First-principles data

scalar-relativistic PBE0 run on molybdenum–osmium neutral-atom pair in isolation, lowest electronic state found, head-on collision, by centre-of-mass energy (remark: not checked against measurements; lacks spin-orbit coupling, which matters here) finished: distance of closest approach (at 1 eV) = 1.693 Å, distance of closest approach (at 3 eV) = 1.644 Å, distance of closest approach (at 10 eV) = 1.529 Å, distance of closest approach (at 30 eV) = 1.372 Å, distance of closest approach (at 100 eV) = 1.157 Å
scalar-relativistic r2SCAN run on lithium–tellurium neutral-atom pair in isolation, lowest electronic state found, head-on collision, by centre-of-mass energy (remark: not checked against measurements) finished: distance of closest approach (at 1000 eV) = 0.337 Å, distance of closest approach (at 3000 eV) = 0.2042 Å
scalar-relativistic CCSD(T) run on an isolated pair of neutral Te and Bi atoms, lowest electronic state found, head-on collision, by centre-of-mass energy (remark: not checked against measurements) finished: distance of closest approach (at 300 eV) = 1.058 Å
scalar-relativistic ωB97M-V run on zinc–bismuth neutral-atom pair in isolation, lowest electronic state found, head-on collision, by centre-of-mass energy (remark: not checked against measurements; lacks spin-orbit coupling, which matters here) finished: distance of closest approach (at 1 eV) = 2.186 Å, distance of closest approach (at 3 eV) = 1.964 Å, distance of closest approach (at 10 eV) = 1.696 Å, distance of closest approach (at 30 eV) = 1.438 Å, distance of closest approach (at 100 eV) = 1.162 Å
scalar-relativistic PBE0 run on titanium–rhenium neutral-atom pair in isolation, lowest electronic state found, head-on collision, by centre-of-mass energy (remark: not checked against measurements; lacks spin-orbit coupling, which matters here) finished: distance of closest approach (at 1 eV) = 1.592 Å, distance of closest approach (at 3 eV) = 1.529 Å, distance of closest approach (at 10 eV) = 1.410 Å, distance of closest approach (at 30 eV) = 1.254 Å, distance of closest approach (at 100 eV) = 1.043 Å
scalar-relativistic Hartree-Fock run on lithium–arsenic neutral-atom pair in isolation, lowest electronic state found, head-on collision, by centre-of-mass energy (remark: not checked against measurements) finished: distance of closest approach (at 1000 eV) = 0.2752 Å, distance of closest approach (at 3000 eV) = 0.1636 Å
scalar-relativistic Hartree-Fock run on silver–gold neutral-atom pair in isolation, lowest electronic state found, head-on collision, by centre-of-mass energy (remark: not checked against measurements) finished: distance of closest approach (at 1000 eV) = 0.750 Å, distance of closest approach (at 3000 eV) = 0.552 Å
scalar-relativistic MP2 run on titanium–manganese neutral-atom pair in isolation, lowest electronic state found, head-on collision, by centre-of-mass energy (remark: not checked against measurements) finished: distance of closest approach (at 100 eV) = 0.870 Å, distance of closest approach (at 300 eV) = 0.687 Å, distance of closest approach (at 1000 eV) = 0.504 Å, distance of closest approach (at 3000 eV) = 0.3377 Å
scalar-relativistic MP2 run on an isolated pair of neutral Cr and Se atoms, lowest electronic state found, head-on collision, by centre-of-mass energy (remark: not checked against measurements) finished: distance of closest approach (at 1000 eV) = 0.547 Å
scalar-relativistic Hartree-Fock run on an isolated pair of neutral Zn and Ag atoms, lowest electronic state found, head-on collision, by centre-of-mass energy (remark: not checked against measurements) finished: distance of closest approach (at 1 eV) = 2.147 Å, distance of closest approach (at 3 eV) = 1.907 Å, distance of closest approach (at 10 eV) = 1.629 Å, distance of closest approach (at 30 eV) = 1.377 Å, distance of closest approach (at 100 eV) = 1.108 Å, distance of closest approach (at 300 eV) = 0.856 Å
scalar-relativistic LDA run on helium–chromium neutral-atom pair in isolation, lowest electronic state found, head-on collision, by centre-of-mass energy (remark: not checked against measurements) finished: distance of closest approach (at 1 eV) = 1.558 Å, distance of closest approach (at 3 eV) = 1.304 Å, distance of closest approach (at 10 eV) = 1.031 Å, distance of closest approach (at 30 eV) = 0.794 Å, distance of closest approach (at 100 eV) = 0.540 Å, distance of closest approach (at 300 eV) = 0.3654 Å
scalar-relativistic LDA run on an isolated pair of neutral Ti and Cu atoms, lowest electronic state found, head-on collision, by centre-of-mass energy (remark: not checked against measurements) finished: distance of closest approach (at 1000 eV) = 0.515 Å, distance of closest approach (at 3000 eV) = 0.3535 Å